Calculated properties

erbium gold antimonide Er3Au3Sb4 (I-43d, cubic), (211) face by r2SCAN+rVV10 (remark: may be polar) → specific surface energy 1.19 J/m2
BiYCaSrO6 (P21, monoclinic) by r²SCAN → K_0 131 GPa
Sc-Ni-Al compound ScNiAl2 (Cmcm, orthorhombic), (021) face, no spin by r²SCAN → electron work function 3.90 eV
zinc beryllium selenide Zn3BeSe4 (P-43m, cubic), (331) face by r²SCAN → specific surface energy 0.61 J/m2
sodium tin sulfide Na2SnS3 (Cmc21, orthorhombic) by HSE06 → calculated E_g 3.04 eV
Nb3SeS3 (P63/m, hexagonal), (21-30) face by r2SCAN+rVV10 → specific surface energy 1.00 J/m2
lead arsenide Pb4As3 (R-3m, rhombohedral) by rev-vdW-DF2 → theoretical density 8.68 g/cm3, energy above the lowest-energy combination of other phases 11 meV per atom, DOS(E_F) 0.35 per eV per atom
SrMgMnP2O8 (P-1, triclinic), (-111) face by r2SCAN+U → specific surface energy 0.65 J/m2
Zn2SiS4 (I-4, tetragonal) by r²SCAN → heat of formation -0.86 eV atom⁻¹
TiOF (P4/mmm, tetragonal), wavelength: 633, thickness: 10 by r2SCAN, for the best-conducting or the mean polarisation → lowest plasmon excitation energy (polarization-averaged or polarized along the best-conducting direction) 3.13 eV
Pt2S3 (R-3m) by r2SCAN+rVV10, from the Fermi surface → ⟨ħω_p⟩ 2.74 eV
CaZn4O5 (P3m1) by HSE06 → κ_lat (a axis, 300 K, HSE06 BTE) 17.98 W/m·K, phononic thermal conductivity κ_ph parallel to the crystallographic b axis at 300 K from the BTE at the HSE06 level 17.98 W/m·K, phonon thermal conductivity along c at 300 K from Boltzmann transport calculations with the HSE06 hybrid functional 7.30 W/m·K, phonon mean free path at which the normalized cumulative κ_L reaches 0.5 (BTE with HSE06, T = 300 K) 34.3 nm, HSE06-BTE average κ_lat at 300 K with no isotope scattering 15.20 W/m·K, relative contribution of four-phonon processes to the scattering of heat-carrying modes at 300 K, from the Boltzmann transport equation with HSE06 6.4 %